{"compound": "Ba2MnTeO6", "space_group": "P4/mmm", "system": "P4/mmm order with 33% unlike pairs", "method": "DFT-HSE06", "magnetic moment [Bohr magnetons per atom]": 0.40}